With r2SCAN+rVV10 with HSE06 band edges, we obtain for Zn<sub>Te</sub> in wurtzite zinc telluride (P6<sub>3</sub>mc) (optimal growth conditions for forming the defect) a formation energy with Fermi level at valence band top (charge +2) of 1.40 eV, a formation energy with Fermi level at valence band top (charge +1) of 2.04 eV, a formation energy with Fermi level at valence band top (charge 0) of 2.72 eV, a formation energy with Fermi level at valence band top (charge -1) of 3.98 eV, a formation energy with Fermi level at valence band top (charge -2) of 5.70 eV and a formation energy with Fermi level at valence band top (charge -3) of 8.36 eV.

Calculations on Ta<sub>Zn</sub> in tri-α-PbO2-type zinc tantalate (optimal growth conditions for forming the defect) with r2SCAN with HSE06 band edges (remark: further charges may be stable) yield a formation energy with Fermi level at valence band top (charge +3) of -10.58 eV and a formation energy with Fermi level at valence band top (charge +1) of -2.25 eV.

With r2SCAN with HSE06 band edges, we obtain for Te<sub>Se</sub> in tetragonal Be<sub>2</sub>SeTe (I-42d) (optimal growth conditions for forming the defect) a formation energy with Fermi level at valence band top (charge 0) of 0.09 eV.

With r2SCAN with HSE06 band edges, we obtain for H<sub>i</sub> in tetragonal LaOPZn (P4/nmm) (optimal growth conditions for forming the defect) a formation energy with Fermi level at valence band top (charge +1) of 0.65 eV and a formation energy with Fermi level at valence band top (charge -1) of 3.23 eV.

With r2SCAN with HSE06 band edges, we obtain for Va<sub>Cu</sub> in sulvanite (Cu<sub>3</sub>S<sub>4</sub>V) (optimal growth conditions for forming the defect) a formation energy with Fermi level at valence band top (charge 0) of 1.22 eV and a formation energy with Fermi level at valence band top (charge -1) of 1.33 eV.

Calculations on Hf<sub>i</sub> in orthorhombic Hf<sub>2</sub>N<sub>2</sub>S (Immm) (optimal growth conditions for forming the defect) with r2SCAN with HSE06 band edges (remark: further charges may be stable) yield a formation energy with Fermi level at valence band top (charge +4) of -3.93 eV, a formation energy with Fermi level at valence band top (charge +3) of -2.94 eV, a formation energy with Fermi level at valence band top (charge +2) of -1.63 eV and a formation energy with Fermi level at valence band top (charge +1) of 0.56 eV.

Calculations on Va<sub>Al</sub> in cubic Al<sub>3</sub>As<sub>4</sub>In (P-43m) (optimal growth conditions for forming the defect) with r2SCAN with HSE06 band edges yield a formation energy with Fermi level at valence band top (charge -3) of 6.02 eV.

With r2SCAN with HSE06 band edges, we obtain for Va<sub>Ge</sub> in monoclinic GeO<sub>5</sub>Pb<sub>3</sub> (P2<sub>1</sub>) (optimal growth conditions for forming the defect) a formation energy with Fermi level at valence band top (charge -4) of 9.89 eV.

Calculations on As<sub>Se</sub> in orthorhombic BCuSe<sub>2</sub> (Pna2<sub>1</sub>) (Wyckoff position 4a at (0.11, 0.14, 0.61), chemical potentials most favourable to the defect) with r2SCAN with HSE06 band edges yield a formation energy with Fermi level at valence band top (charge 0) of 1.44 eV and a formation energy with Fermi level at valence band top (charge -1) of 1.59 eV.

Calculations on Cr<sub>In</sub> in tetragonal AsIn<sub>2</sub>P (P-4m2) (optimal growth conditions for forming the defect) with r2SCAN+rVV10 with HSE06 band edges yield a formation energy with Fermi level at valence band top (charge +1) of 1.31 eV, a formation energy with Fermi level at valence band top (charge 0) of 1.54 eV, a formation energy with Fermi level at valence band top (charge -1) of 2.46 eV and a formation energy with Fermi level at valence band top (charge -2) of 4.02 eV.

With r2SCAN with HSE06 band edges, we obtain for Ta vacancy in Ag2Ta4O11 (R-3c) (site 6b at 0 0 0, in equilibrium with the phases into which the crystal would decompose) (remark: further charges may be stable) a formation energy with Fermi level at valence band top (charge -4) of 11.86 eV and a formation energy with Fermi level at valence band top (charge -5) of 13.43 eV.

Calculations on N<sub>O</sub> in monoclinic Al<sub>2</sub>Ge<sub>2</sub>O<sub>7</sub> (C2/c) (8f site at (0.1, 0.08, 0.1), most favorable growth conditions for the defect) with r2SCAN with HSE06 band edges yield a formation energy with Fermi level at valence band top (charge +3) of -0.37 eV, a formation energy with Fermi level at valence band top (charge +2) of 0.52 eV, a formation energy with Fermi level at valence band top (charge +1) of 1.69 eV, a formation energy with Fermi level at valence band top (charge 0) of 3.20 eV and a formation energy with Fermi level at valence band top (charge -1) of 6.01 eV.